DFT results

amorphous InGaZnO4 (cooled at 3 K/ps), Ga atom (bonded to 5 O; 2.45 Å from the defect) at interstitial H (charge -1; as a hydroxyl; nearest metals In at 2.3 Å, Ga at 2.5 Å, In at 2.5 Å, Ga at 2.8 Å and Zn at 3.0 Å) / LAK on r2SCAN geometries (remark: such values missed their lab check; a learned potential made the glass; metals trap two of the electrons, and in HSE06 such forms are almost never as stable as charge +1) / ⁷¹Ga quadrupole coupling C_Q (eQV_zz/h) 21.0 MHz